Simulation summary

When NaOsBr6 (space group C2/c) is calculated with r2SCAN+rVV10, the electron DOS mass mde is 3.6 m_e, the effective conduction band density of states (300 K) is 1.7e+20 per cm³, the splitting between the lowest CB and the next like-spin CB is 0.00 eV, the effective mass (holes) is 2.7 m_e, the density of states effective mass of holes is 4.9 m_e and the effective density of states in the valence band at 300 K is 2.7e+20 per cm³.

We ran r2SCAN+U on MgIn2VF6 (space group Fm-3m) and found that its electron DOS mass mde is 0.64 m_e, its effective conduction band density of states (300 K) is 1.3e+19 per cm³, its splitting between the lowest CB and the next like-spin CB is 1.27 eV, its energy of the opposite-spin conduction band minimum above the CBM is 0.11 eV, its effective mass (holes) is 36 m_e and its density of states effective mass of holes is 32 m_e.